[RPA@r²SCAN] TaRhRu (P63/mmc): ΔHf = -0.38 eV atom⁻¹